Computed values

We ran r²SCAN+rVV10 on Ag$_{16}$MoSe$_8$Sn$_7$Te$_{16}$ (Pm) and found that its volume per atom is 30.7 Å³ per atom.

We ran r²SCAN on the Ba$_2$CaMoO$_6$(110) surface (Fm$\bar{3}$m) and found that its IP is 5.11 eV.